gas-phase reaction Mo(nPr)F5 → MoF5 + nPr
functional: a collision-limit estimate on ωB97M-V//PBE0-D3(BJ)
remark: not checked against measurements
log10 of the upper-bound first-order rate constant (s⁻¹) in the high-pressure limit at 200 °C: 9.6
log10 of the upper-bound first-order rate constant (s⁻¹) in the high-pressure limit at 300 °C: 11.5
log10 of the upper-bound first-order rate constant (s⁻¹) in the high-pressure limit at 400 °C: 12.8

gas-phase reaction SbCl2 → SbCl + Cl
functional: a collision-limit estimate on PBE0-D3(BJ)
remark: not checked against measurements
log10 of the upper-bound first-order rate constant (s⁻¹) in the high-pressure limit at 200 °C: -19.7
log10 of the upper-bound first-order rate constant (s⁻¹) in the high-pressure limit at 300 °C: -13.6
log10 of the upper-bound first-order rate constant (s⁻¹) in the high-pressure limit at 400 °C: -9.2

the gas-phase reaction ZrCl2(OiPr)2 → ZrCl2(OiPr) + OiPr
functional: a collision-limit estimate on ωB97M(2)//PBE0-D3(BJ)
remark: not checked against measurements
log10 of the upper-bound first-order rate constant (s⁻¹) in the high-pressure limit at 200 °C: -34.3
log10 of the upper-bound first-order rate constant (s⁻¹) in the high-pressure limit at 300 °C: -24.8
log10 of the upper-bound first-order rate constant (s⁻¹) in the high-pressure limit at 400 °C: -18.1

the gas-phase reaction SiH3Ph → SiH3 + Ph
functional: a collision-limit estimate on r2SCAN-D4//PBE0-D3(BJ)
remark: not checked against measurements
log10 of the upper-bound first-order rate constant (s⁻¹) in the high-pressure limit at 200 °C: -22.3
log10 of the upper-bound first-order rate constant (s⁻¹) in the high-pressure limit at 300 °C: -15.2
log10 of the upper-bound first-order rate constant (s⁻¹) in the high-pressure limit at 400 °C: -10.1

gas-phase reaction Ta(SiCl3)Cl4 → TaCl4 + SiCl3
functional: a collision-limit estimate on r2SCAN-D4//PBE0-D3(BJ)
remark: not checked against measurements
log10 of the upper-bound first-order rate constant (s⁻¹) in the high-pressure limit at 200 °C: -0.1
log10 of the upper-bound first-order rate constant (s⁻¹) in the high-pressure limit at 300 °C: 3.3
log10 of the upper-bound first-order rate constant (s⁻¹) in the high-pressure limit at 400 °C: 5.7

the gas-phase reaction PH2(NHMe) → PH2 + NHMe
functional: a collision-limit estimate on ωB97M-V//PBE0-D3(BJ)
remark: not checked against measurements
log10 of the upper-bound first-order rate constant (s⁻¹) in the high-pressure limit at 200 °C: -15.2
log10 of the upper-bound first-order rate constant (s⁻¹) in the high-pressure limit at 300 °C: -9.3
log10 of the upper-bound first-order rate constant (s⁻¹) in the high-pressure limit at 400 °C: -5.2

gas-phase reaction MoCl5(NH3) → MoCl5 + NH3
functional: a collision-limit estimate on CCSD(T)//PBE0-D3(BJ)
remark: not checked against measurements
log10 of the upper-bound first-order rate constant (s⁻¹) in the high-pressure limit at 200 °C: 6.3
log10 of the upper-bound first-order rate constant (s⁻¹) in the high-pressure limit at 300 °C: 8.3
log10 of the upper-bound first-order rate constant (s⁻¹) in the high-pressure limit at 400 °C: 9.7

gas-phase reaction GeH2Cl2 → GeH2Cl + Cl
functional: a collision-limit estimate on PBE0-D3(BJ)
remark: not checked against measurements
log10 of the upper-bound first-order rate constant (s⁻¹) in the high-pressure limit at 200 °C: -26.3
log10 of the upper-bound first-order rate constant (s⁻¹) in the high-pressure limit at 300 °C: -18.7
log10 of the upper-bound first-order rate constant (s⁻¹) in the high-pressure limit at 400 °C: -13.4

the gas-phase reaction HfCl3(NMe2) → HfCl3 + NMe2
functional: a collision-limit estimate on ωB97M(2)//PBE0-D3(BJ)
remark: not checked against measurements
log10 of the upper-bound first-order rate constant (s⁻¹) in the high-pressure limit at 200 °C: -26.2
log10 of the upper-bound first-order rate constant (s⁻¹) in the high-pressure limit at 300 °C: -18.3
log10 of the upper-bound first-order rate constant (s⁻¹) in the high-pressure limit at 400 °C: -12.8

gas-phase reaction InCl2(O2CH) → InCl2 + O2CH
functional: a collision-limit estimate on r2SCAN-D4//PBE0-D3(BJ)
remark: not checked against measurements
log10 of the upper-bound first-order rate constant (s⁻¹) in the high-pressure limit at 200 °C: -19.5
log10 of the upper-bound first-order rate constant (s⁻¹) in the high-pressure limit at 300 °C: -12.6
log10 of the upper-bound first-order rate constant (s⁻¹) in the high-pressure limit at 400 °C: -7.8

gas-phase reaction [InH3]2 → 2 InH3
functional: a collision-limit estimate on PBE0-D3(BJ)
remark: not checked against measurements
log10 of the upper-bound first-order rate constant (s⁻¹) in the high-pressure limit at 200 °C: 5.6
log10 of the upper-bound first-order rate constant (s⁻¹) in the high-pressure limit at 300 °C: 7.4
log10 of the upper-bound first-order rate constant (s⁻¹) in the high-pressure limit at 400 °C: 8.7

the gas-phase reaction ReI(CO)5 → ReI(CO)4 + CO
functional: a collision-limit estimate on ωB97M-V//PBE0-D3(BJ)
remark: not checked against measurements
log10 of the upper-bound first-order rate constant (s⁻¹) in the high-pressure limit at 200 °C: 3.6
log10 of the upper-bound first-order rate constant (s⁻¹) in the high-pressure limit at 300 °C: 6.2
log10 of the upper-bound first-order rate constant (s⁻¹) in the high-pressure limit at 400 °C: 8.0

the gas-phase reaction HfCl3(SH) → HfCl3 + SH
functional: a collision-limit estimate on ωB97M(2)//PBE0-D3(BJ)
remark: not checked against measurements
log10 of the upper-bound first-order rate constant (s⁻¹) in the high-pressure limit at 200 °C: -25.9
log10 of the upper-bound first-order rate constant (s⁻¹) in the high-pressure limit at 300 °C: -18.5
log10 of the upper-bound first-order rate constant (s⁻¹) in the high-pressure limit at 400 °C: -13.2

the gas-phase reaction PMe2 → PMe + Me
functional: a collision-limit estimate on ωB97M(2)//PBE0-D3(BJ)
remark: not checked against measurements
log10 of the upper-bound first-order rate constant (s⁻¹) in the high-pressure limit at 200 °C: -14.0
log10 of the upper-bound first-order rate constant (s⁻¹) in the high-pressure limit at 300 °C: -8.5
log10 of the upper-bound first-order rate constant (s⁻¹) in the high-pressure limit at 400 °C: -4.7

the gas-phase reaction AlCl(OH)2 → Al(OH)2 + Cl
functional: a collision-limit estimate on PBE0-D3(BJ)
remark: not checked against measurements
log10 of the upper-bound first-order rate constant (s⁻¹) in the high-pressure limit at 200 °C: -36.8
log10 of the upper-bound first-order rate constant (s⁻¹) in the high-pressure limit at 300 °C: -27.5
log10 of the upper-bound first-order rate constant (s⁻¹) in the high-pressure limit at 400 °C: -21.0

gas-phase reaction AlCl2(acac) → AlCl2 + acac, acac: acetylacetonato
functional: a collision-limit estimate on PBE0-D3(BJ)
remark: not checked against measurements
log10 of the upper-bound first-order rate constant (s⁻¹) in the high-pressure limit at 200 °C: -41.7
log10 of the upper-bound first-order rate constant (s⁻¹) in the high-pressure limit at 300 °C: -30.7
log10 of the upper-bound first-order rate constant (s⁻¹) in the high-pressure limit at 400 °C: -23.1

gas-phase reaction [AlCl2(OtBu)]2 → 2 AlCl2(OtBu)
functional: a collision-limit estimate on ωB97M-V//PBE0-D3(BJ)
remark: not checked against measurements
log10 of the upper-bound first-order rate constant (s⁻¹) in the high-pressure limit at 200 °C: -13.4
log10 of the upper-bound first-order rate constant (s⁻¹) in the high-pressure limit at 300 °C: -7.4
log10 of the upper-bound first-order rate constant (s⁻¹) in the high-pressure limit at 400 °C: -3.2

gas-phase reaction GeF4(SMe2) → GeF4 + Me2S
functional: a collision-limit estimate on r2SCAN-D4//PBE0-D3(BJ)
remark: not checked against measurements
log10 of the upper-bound first-order rate constant (s⁻¹) in the high-pressure limit at 200 °C: 11.6
log10 of the upper-bound first-order rate constant (s⁻¹) in the high-pressure limit at 300 °C: 12.6

gas-phase reaction BiH2Et → BiH2 + Et
functional: a collision-limit estimate on r2SCAN-D4//PBE0-D3(BJ)
remark: not checked against measurements
log10 of the upper-bound first-order rate constant (s⁻¹) in the high-pressure limit at 200 °C: 0.2
log10 of the upper-bound first-order rate constant (s⁻¹) in the high-pressure limit at 300 °C: 3.4
log10 of the upper-bound first-order rate constant (s⁻¹) in the high-pressure limit at 400 °C: 5.7

gas-phase reaction Mg(nacnac)2 → Mg(nacnac) + nacnac, nacnac: N,N'-dimethyl-2,4-pentanediiminato
functional: a collision-limit estimate on PBE0-D3(BJ)
remark: not checked against measurements
log10 of the upper-bound first-order rate constant (s⁻¹) in the high-pressure limit at 200 °C: -28.1
log10 of the upper-bound first-order rate constant (s⁻¹) in the high-pressure limit at 300 °C: -19.5
log10 of the upper-bound first-order rate constant (s⁻¹) in the high-pressure limit at 400 °C: -13.4

gas-phase reaction Si(SiH3)(OMe)3 → Si(OMe)3 + SiH3
functional: a collision-limit estimate on PBE0-D3(BJ)
remark: not checked against measurements
log10 of the upper-bound first-order rate constant (s⁻¹) in the high-pressure limit at 200 °C: -17.4
log10 of the upper-bound first-order rate constant (s⁻¹) in the high-pressure limit at 300 °C: -11.2
log10 of the upper-bound first-order rate constant (s⁻¹) in the high-pressure limit at 400 °C: -6.9

gas-phase reaction [GaMe2(OAc)]2 → 2 GaMe2(OAc)
functional: a collision-limit estimate on PBE0-D3(BJ)
remark: not checked against measurements
log10 of the upper-bound first-order rate constant (s⁻¹) in the high-pressure limit at 200 °C: 11.2
log10 of the upper-bound first-order rate constant (s⁻¹) in the high-pressure limit at 300 °C: 12.6

gas-phase reaction Si2Cl6 → Si(SiCl3)Cl2 + Cl
functional: a collision-limit estimate on PBE0-D3(BJ)
remark: not checked against measurements
log10 of the upper-bound first-order rate constant (s⁻¹) in the high-pressure limit at 200 °C: -30.1
log10 of the upper-bound first-order rate constant (s⁻¹) in the high-pressure limit at 300 °C: -21.7
log10 of the upper-bound first-order rate constant (s⁻¹) in the high-pressure limit at 400 °C: -15.8

gas-phase reaction InMe2(CF3) → InMe2 + CF3
functional: a collision-limit estimate on ωB97M(2)//PBE0-D3(BJ)
remark: not checked against measurements
log10 of the upper-bound first-order rate constant (s⁻¹) in the high-pressure limit at 200 °C: -12.5
log10 of the upper-bound first-order rate constant (s⁻¹) in the high-pressure limit at 300 °C: -7.2
log10 of the upper-bound first-order rate constant (s⁻¹) in the high-pressure limit at 400 °C: -3.5